First-principles data

Q: What does r2SCAN+rVV10 give for triclinic C₁₄H₁₇N₃ (P1̄)?
A: The mean net atomic charge of C from Bader analysis is 0.23 e, the mean net atomic charge of H from Bader analysis is 0.04 e and the mean net atomic charge of N from Bader analysis is -1.32 e.

Q: What does r2SCAN meta-GGA give for W2FeB2 (P4/mbm)?
A: The mean net atomic charge of W from Bader analysis is 0.84 e, the mean net atomic charge of Fe from Bader analysis is 0.26 e and the mean net atomic charge of B from Bader analysis is -0.97 e.